Simulation summary

At the r2SCAN meta-GGA level, LaNi3Tc4O12 (lanthanum nickel technetium oxide) (Im-3, no. 204) shows a density of 6.89 g/cm³, an energy above competing phases of 66 meV/atom, a cohesive energy of 5.57 eV/atom and a states at Fermi level of 0.62 per eV per atom. At the r2SCAN meta-GGA level, BaRh4Si4 (I4/m) shows a bulk modulus of 136 GPa. At the PBEsol+DMFT at 600 K with a fixed double counting, paramagnetic level, Pd5Te7 (C2/m) shows a paramagnet's gap by DMFT of 0.0 eV, a mass enhancement by DMFT of 1.03, an electronic heat capacity coefficient γ by DMFT, per formula unit of 14.9 mJ/(mol K²), a largest instantaneous local moment along one axis by DMFT of 0.80 μB and a paramagnet's largest lasting local moment along one axis by DMFT of 0.03 μB. At the r2SCAN+U level, Co2Ti3V(PO4)6 (R3) shows a volume of 12.2 Å³/atom. At the r2SCAN meta-GGA level, Co2GaB (cobalt gallium boride) (C2/c, no. 15) shows a density of 8.35 g/cm³, an energy above competing phases of 59 meV/atom, a cohesive energy of 4.80 eV/atom and a states at Fermi level of 0.38 per eV per atom. According to HSE06+TS (on r2SCAN+D4's structures), Sb4As2Te3 (P-3m1) (scheme: MBD-FI, parts: layers) has an exfoliation energy in HSE06+TS of 18.0 meV/Å². At the r2SCAN+DMFT at 600 K with a fixed double counting, paramagnetic level, Nb4VN6 (P6322) (double counting: fixed, bands: r2scan, kelvin: 600) shows a paramagnet's gap by DMFT of 0.0 eV and a paramagnet's largest lasting local moment along one axis by DMFT of 0.86 μB. According to r2SCAN+rVV10, In18As15S4 (R3, no. 146) has a net magnetic moment of 0.00 μB/atom. According to r2SCAN meta-GGA, GaTaO2 (Cmmm) (no spin) has a volume of 15.6 Å³/atom. According to r2SCAN+rVV10, PdGaF7 (palladium gallium fluoride) (Imma, no. 74) has a calculated band gap of 0.87 eV. According to r2SCAN+rVV10, BiSb2S5 (P-1, no. 2) has a volume of 27.5 Å³/atom. According to r2SCAN meta-GGA, SrMo2O4 (strontium molybdenum oxide) (P2_1/m, no. 11) has a density of 6.29 g/cm³, an energy above competing phases of 59 meV/atom and a cohesive energy of 5.80 eV/atom. According to r2SCAN+U, Ni2ScNbO6 (nickel scandium niobium oxide) (Pc, no. 7) has a density of 5.58 g/cm³ and an energy above competing phases of 82 meV/atom. At the PBEsol+DMFT at 600 K with a fixed double counting, paramagnetic level, the Ti-V-Mn compound TiVMn2 (Fm-3m, no. 225) (double counting: fixed, bands: pbesol, kelvin: 600) shows a paramagnet's gap by DMFT of 0.0 eV, a mass enhancement by DMFT of 1.36, an electronic heat capacity coefficient γ by DMFT, per formula unit of 10.0 mJ/(mol K²), a paramagnet's largest lasting local moment along one axis by DMFT of 0.28 μB and a largest instantaneous local moment along one axis by DMFT of 1.97 μB. According to r2SCAN meta-GGA, the (11-22) facet of Hf-Nb-Mn-Zn compound HfNbMn3Zn (P6_3mc, no. 186) has a surface energy of 2.13 J/m2. According to r2SCAN meta-GGA, WMo3N6 (tungsten molybdenum nitride) (P6_3/mcm, no. 193) has a density of 8.62 g/cm³, an energy above competing phases of -38 meV/atom, a cohesive energy of 5.93 eV/atom and a states at Fermi level of 0.02 per eV per atom. According to r2SCAN meta-GGA, Cs4Fe2Mo2O11 (cesium iron molybdenum oxide) (P2_1/m, no. 11) has a net magnetic moment of 0.00 μB/atom. At the r2SCAN+rVV10 level, Mn7As3 (Cmcm) shows a net magnetic moment of 0.00 μB/atom. According to HSEsol, Cu2ZnMn(AsO4)2 (C2/m, no. 12) has a volume of 11.1 Å³/atom. According to the learned potential PET-MAD, at its own relaxed structure and not DFT's, Tl4CO4 (I-4, no. 82) has a volume in a learned potential, at its own relaxed structure of 21.88 Å³ per atom, a formation energy in a learned potential, at its own relaxed structures of -0.856 eV per atom and an energy above rivals in a learned potential, at its own relaxed structures of 190 meV per atom. At the r2SCAN meta-GGA level, K4(SeS)(CO3) (P3m1) shows a formation energy of -1.57 eV/atom. According to r2SCAN+rVV10, FeBSe3 (Pmm2, no. 25) has a density of 5.28 g/cm³, an energy above competing phases of 186 meV/atom, a cohesive energy of 3.98 eV/atom and a states at Fermi level of 0.15 per eV per atom. According to HSE06 hybrid DFT, AlSbF8 (C2/m, no. 12) has a calculated least direct gap of 6.95 eV and a calculated band gap with spin-orbit coupling of 6.94 eV. At the r2SCAN meta-GGA level, In2TaO5 (indium tantalum oxide) (P2/c, no. 13) shows a density of 7.58 g/cm³, an energy above competing phases of 76 meV/atom and a cohesive energy of 5.65 eV/atom.